DFT results

Task: estimate the r²SCAN+rVV10 result for an I atom (bonded to 3 Ru of the surface; one of 2 alike) of reacted SiH2I2 (split into Si (on Ru), 2 × H (on Ru) and 2 × I (on Ru)) on bare Ru(0001) slab (θ = 0.99 nm⁻²) (remark: other products may be lower).
Answer: length of the shortest bond from iodine to surface ruthenium 2.72 Å, I-Ru bond length to surface (max) 2.74 Å and height above the topmost non-hydrogen atom of the adsorbate-free surface 2.2 Å